With LAK on r²SCAN geometries, we obtain for an O atom (bonded to 3 Ga; 2.55 Å from the defect) at interstitial H (charge -1; as H on metal; nearest metals In at 1.8 Å, Ga at 2.1 Å, Ga at 2.6 Å, Ga at 2.8 Å and Ga at 2.8 Å) in amorphous InGaZnO4 generated with a cooling rate of 3 K/ps (remark: such values missed their lab check; a learned potential made the glass; usually not the lowest form at this charge; includes a lasting rearrangement of the glass) a ¹⁷O C_Q of 5.17 MHz. With r²SCAN+rVV10//rev-vdW-DF2, we obtain for the conversion of hexafluoroacetylacetonate and CH3CH2OH to hexafluoroacetylacetone (enol) and CH3CH2O on copper (111) (all species adsorbed) (Hhfac: hexafluoroacetylacetone (enol), hfac: hexafluoroacetylacetonate) (remark: not checked against measurements) an energy of reaction with all species adsorbed separately of 0.19 eV. Calculations on the tetragonal (P42/nmc) phase of Hf0.5Zr0.5O2 with cation-site Ta on 6.25% of cation sites and anion-site N on 3.12% of anion sites (stress-free, one quasi-random Hf15Zr15Ta2O62N2 cell) with r²SCAN+rVV10 yield an ECN of O of 3.2, an average bond length l_av of O of 2.131 Å, an ECN of N of 2.9 and an average bond length l_av of N of 2.056 Å. Calculations on AsH3 adsorbed on dimerized Si(100)-(2×1) surface saturated with one H atom per dimer atom (1.18 nm² cell) with transition-state theory on ωB97M-V//r²SCAN+rVV10 (remark: not checked against measurements) yield a log10 of the rate constant for non-dissociative desorption in s⁻¹ at 150 °C of 12.5 and a log10 of the rate constant for non-dissociative desorption in s⁻¹ at 250 °C of 12.9. With PBE0-D3(BJ)//ωB97X-D3(BJ), we obtain for the gas-phase dissociative electron attachment e⁻ + WOCl4(OMe2) → WCl4(OMe2)⁻ + O (remark: not checked against measurements) a reaction threshold energy from thermochemistry at 0 K of 3.94 eV. Calculations on a Cl atom (bonded to Hf, and to Hf of the surface; one of 2 alike) of intact adsorbed HfCl4 on clean (-111)-oriented monoclinic HfO2 surface (coverage 0.76 per nm²) with PBEsol ΔSCF on r²SCAN+rVV10 geometries (remark: not checked against measurements; partly dissociated, with a bond stretched by over 18%) yield a Cl 2p3/2 binding energy minus that of Cl bonded to Hf in gaseous HfCl4 of -2.33 eV. With r²SCAN on r²SCAN+rVV10 geometries, we obtain for a surface Si atom (bonded to 3 N, and to O of the adsorbate; 1.6 Å below the adsorbate-free surface's top heavy atom) beside adsorbed atomic O on bare (0001) β-Si3N4 (coverage 0.67 per nm²) (remark: the surface is metastable, as it has a lower form; a bond of the surface opens) a ground-state q_Bader(Si) of 3.11 e and a final-state Bader charge of Si, including the core-hole charge of 3.11 e. With optB88-vdW//rev-vdW-DF2, we obtain for the elementary step C2H5* → CH3* + CH2* over the Si termination of hexagonal MoSi2(10-11) (remark: the same calculation in rev-vdW-DF2 missed its lab check) an activation energy (E_a) relative to the adsorbed reactant state of 2.10 eV. Calculations on PF/PtSi(011), Si-terminated, axes b < a < c with rev-vdW-DF2 yield a net QTAIM charge on the adsorbate of -0.36 e, a work-function difference between the surface with and without the adsorbate, one adsorbate per 1.58 nm² of 0.01 eV and a top harmonic vibrational frequency of the adsorbed species of 696 1/cm. Calculations on N_O in amorphous In-Ga-Zn-O (In:Ga:Zn = 10:1:1) (at an O site originally bonded to Ga at 1.84 Å, Ga at 1.86 Å, Zn at 1.94 Å) with HSE06 hybrid DFT (remark: a learned potential made the glass; not checked against measurements, and a related check on crystals missed; a single hole may be bound too weakly; one site in one model; includes a lasting rearrangement of the glass) yield a correlation energy U of 0.04 eV. Calculations on the reaction [C6H6N]* + Mo(cht)(CO)3 → [C6H6N]Mo(cht)(CO)2* + CO (Mo(cht)(CO)3 = tricarbonyl(cycloheptatriene)molybdenum) at a full inhibitor layer of aniline (bound by aniline + OH* → C6H6N* + H2O; 4.5 per nm²), less one molecule per cell, on amorphous Al2O3 with 7.2 OH per nm² (1.11 nm² cell) with optB88-vdW//r²SCAN+rVV10 (remark: not checked against measurements; a spectator ligand has slipped on or left its metal; from a constrained structure, not a true saddle; one patch of a glass that a learned potential made; the slab has a lower form) yield an energy of the transition state with respect to the separated reactants of 1.32 eV and an activation barrier relative to the adsorbed state of 2.17 eV. With PBE0-D3(BJ)//ωB97X-D3(BJ), we obtain for the gas-phase dissociative electron attachment e⁻ + AlCl(NMe2) → AlCl⁻ + NMe2 (remark: not checked against measurements) a reaction threshold energy from thermochemistry at 0 K of 1.65 eV. With TASK on r²SCAN geometries, we obtain for 3C-SiC (space group F-43m) doped with 1.8×10²¹ cm⁻³ Ge occupying 3.7% of the Si sites (periodic array of neutral dopants, at the undoped r2SCAN lattice, no spin-orbit coupling) (remark: not checked against measurements) a host-band free-carrier count per dopant of 0.00. With optB88-vdW//r²SCAN+rVV10, we obtain for the reaction Ru(EtCp)2 → C14H17Ru* + H* (by C-H scission; Ru(EtCp)2 = bis(ethylcyclopentadienyl)ruthenium) at a full inhibitor layer of bis(dimethylamino)dimethylsilane (bound by SiMe2(NMe2)2 → SiC6H17N2* + ½ H2; 2.0 per nm²) on clean Mo(110) (1.54 nm² cell) (remark: not checked against measurements; an unconfirmed saddle; the inhibitors move aside, over an unknown barrier) an energy of the transition state with respect to the separated reactants of 0.23 eV, an activation barrier relative to the adsorbed state of 1.23 eV and a TS energy on the inhibited surface relative to that on the uninhibited surface, each at its best site of 2.72 eV. Calculations on VBr2 (vanadium(II) bromide) in C2/m, monoclinic with RPBE//rev-vdW-DF2 (remark: open d shells are described poorly without a U; only collinear orders in a small cell were searched) yield a total magnetic moment per formula unit of 0.00 μB and a largest atom-resolved magnetic moment of 2.61 μB. With HSE06 on r²SCAN geometries, we obtain for an O atom (bonded to 1 In, 1 Ga and 1 Zn; 2.73 Å from the defect) at an O vacancy holding one H (charge +1; as H on metal; the missing O was bonded to 1 Ga and 2 Zn; nearest metals Ga at 1.8 Å, Zn at 1.9 Å, Zn at 2.3 Å, Zn at 2.6 Å and Ga at 3.3 Å) in In-Ga-Zn oxide (amorphous, 1:3:6 metal atomic ratio) (remark: such values missed their lab check; a learned potential made the glass) a ¹⁷O C_Q of 4.46 MHz. Calculations on the reaction C=C + H2O → C(OH)-CH of one molecule with one C=C bond in a-C:H with 36 at.% H (modeled as C96H54) (at one 1.37 Å bond picked for a low product, with the attacked C bonded to 1 H and 2 C, and the double bond's other C to 3 C at angles of 108° and 127° to the bond, before the molecule comes) with r²SCAN+rVV10 (remark: the glass is a bond-switching model) yield a q_Bader(attacked C) of -0.10 e and a Bader charge of the double bond's other C of 0.04 e. With DD-RSH-CAM, we obtain for Cl incorporated on the O sublattice in tetragonal BTO (on the 1b site with 2 Ti neighbours at a mean 2.05 Å) (remark: the perfect host is probably unstable at 0 K; this method missed its lab check) a donor level (1+/0) above E_v of 3.48 eV and a donor level (1+/0) below E_c of 0.88 eV. Calculations on wurtzite-type AlN with calcium substituted on 8.33% and tantalum on 4.17% of the cation sites (stress-free, one quasi-random Al42Ca4Ta2N48 cell, single domain) with r²SCAN+rVV10 (remark: this method missed its lab check) yield a piezoelectric strain coefficient d33 of 8.1 pm/V, a piezoelectric strain coefficient d31 of -3.2 pm/V, a piezoelectric strain coefficient d15 of -3.2 pm/V and a d33,f (clamped film, along c) of 5.59 pm/V. With RPBE//rev-vdW-DF2, we obtain for the reaction AlH(CH3)2* → Al(CH3)2* + H* on Al-terminated θ-CuAl2(001) precovered with 2.2 acac per nm² (1.83 nm² cell, acac: acetylacetonate) (remark: the surface itself rearranges; the layer rearranges into a lower form than its reference; the layer has a lower arrangement that the search missed; counts from the reactant's rearranged layer) an activation energy (E_a) relative to the adsorbed reactant state of 0.47 eV. Calculations on the reactant complex of the gas-phase silylation ScCl3 + SiH2Cl2 → Sc(SiHCl2)Cl2 + HCl (singlet) with ωB97X-D3(BJ) yield an entropy relative to the separated reactants at 298 K and 1 bar of -147.3 J/(mol K), an internuclear distance R(Sc–Cl) of the additional bond between the two reactant fragments of 2.57 Å, a Mayer bond index of the additional Sc–Cl bond joining the two reactants of 0.40 and a Σq_Hirshfeld (atoms of reactant 1) of -0.26 e. Calculations on SiMe3(NHSiMe3) adsorbed on hydroxylated wurtzite ZnO(10-10), with 3.0 terminal OH, 3.0 bridging OH and 3.0 H2O per nm² (coverage 0.75 per nm², intact) with r²SCAN+rVV10 yield a net atoms-in-molecules (Bader) charge on the adsorbate of 0.05 e and a vacuum level shift ΔE_vac due to adsorption of -0.16 eV. With r²SCAN ΔSCF on r²SCAN+rVV10 geometries, we obtain for a C atom (in C8H20HfN2; bonded to 3 H and C; one of 4 alike) of the adsorbed product of the step O-H* + O-Hf(NEt2)3* → (O)2Hf(NEt2)2* + HNEt2 (earlier: Hf(NEt2)4 binds at O-H and loses NEt2 as HNEt2) on SiO2 (amorphous, 4.1 surface OH per nm²) (coverage 0.69 per nm²) (remark: its lab check passed, but had no case like this; one small patch, and a learned potential made the glass; the surface is metastable, as it has a lower form; the product may have lower forms) a C 1s BE (vs. E_vac of the adsorbate-free surface, one-point calibration to experiment) of 289.62 eV. Calculations on Li diffusion by exchange with a vacancy in NiAl (nickel monoaluminide) in Pm-3m, cubic (on Ni's site, paired with a vacancy of Ni) with RPBE on r²SCAN geometries (remark: not checked against measurements) yield a vacancy–solute binding energy, positive for attraction of 0.05 eV.